Simulation summary

PET-OMAD-S (machine-learned potential) run on 2H delafossite copper gallium oxide, +1% (11-20) biaxial strain finished: E_strain = 2.581 meV per atom, half-trace of the in-plane stress tensor (compression negative) = 3.735 GPa
PET-MAD-S 1.6 (machine-learned potential) run on VN (vanadium mononitride) (P6_3mc), +1.5% (0001) biaxial strain finished: E_strain = 3.179 meV per atom, half-trace of the in-plane stress tensor (compression negative) = 3.187 GPa